We ran GGA-PBEsol on HfMoPt4 (Pmmm) and found that its atomic volume is 15.6 Å^3/atom. When AlB<sub>2</sub>N<sub>3</sub> (P-4m2, #115) (+1% biaxial strain in the (001) plane) is calculated with HSE06 hybrid DFT, the computed minimum direct band gap is 4.583 eV, the strain energy is 2.807 meV/atom and the avg. in-plane stress (+ = tension) is 6.447 GPa. We ran GGA-PBEsol on HfWTi<sub>2</sub>Si<sub>4</sub> (Pmm2, #25) (remark: without LO-TO splitting) and found that its ω<sub>max</sub>(Γ) is 417 1/cm. When SrAg2Al3 (P6/mmm) is calculated with r2SCAN meta-GGA, the lowest Γ-point phonon frequency excluding acoustic modes (imaginary reported as negative) is 97.75 1/cm. When Nb<sub>4</sub>AlGeC<sub>2</sub> (P-6m2, #187) is calculated with PET-OMat-S (machine-learned potential), the lowest Γ-point phonon frequency excluding acoustic modes (imaginary reported as negative) is 86.77 1/cm. We ran GGA-PBEsol on SrTa<sub>2</sub>S<sub>5</sub>O (Cm, #8) (+2% uniaxial strain along [001]) (remark: without LO-TO splitting) and found that its ω<sub>max</sub>(Γ) is 552 1/cm. We ran HSE06 hybrid DFT on VNb (Fd-3m) (remark: doubtful: a missing or small moment may come from starting with too little spin, or none) and found that its formation enthalpy is 0.10 eV per atom. When Ti<sub>3</sub>Ag (Pm-3n, #223) is calculated with PET-OMat-S (machine-learned potential) (remark: without LO-TO splitting), the ω<sub>max</sub>(Γ) is 289 1/cm. When V<sub>2</sub>Au (C2/m, #12) (-1.6% uniaxial strain along [001]) is calculated with optB86b-vdW, the average DOS within approximately ±0.2 eV of the Fermi level is 1.020 states/eV per atom. When LiRuF<sub>6</sub> (P312, #149) is calculated with DFT-LDA, the largest local spin magnetic moment μ<sub>spin</sub> is 2.009 μ_B. When Hf3TiN4 (Cmmm) is calculated with DFT-LDA, the formation enthalpy is -2.19 eV per atom. We ran HSE12s+SOC on Ta<sub>2</sub>Se<sub>3</sub> (P2<sub>1</sub>/m, #11) (-2.4% biaxial strain in the (100) plane) and found that its computed energy gap is 0.00 eV. When Ba2SrSeO6 (Fm-3m) is calculated with r2SCAN+D4, the formation enthalpy is -2.37 eV per atom. We ran SevenNet-0 (machine-learned potential) on RbInO<sub>2</sub> (R-3m, #166) (-1.5% uniaxial strain along [0001]) and found that its strain energy is 1.513 meV/atom and its tension-positive uniaxial stress is -1.991 GPa. When CsRhS<sub>2</sub> (R-3m, #166) is calculated with GGA-PBEsol, the orientationally averaged effective hole mass (harmonic average) is 0.975 m₀, the polycrystalline shear modulus in the Voigt-Reuss-Hill approximation is 39.78 GPa, the Hill Young's modulus E<sub>H</sub> is 100.9 GPa, the elastic constant C<sub>11</sub> is 150.8 GPa and the elastic constant C<sub>12</sub> is 45.90 GPa. When wurtzite BeO (P63mc) (+1.5% biaxial strain in the (11-20) plane) is calculated with SCAN, the strain energy is 4.382 meV/atom and the avg. in-plane stress (+ = tension) is 7.625 GPa.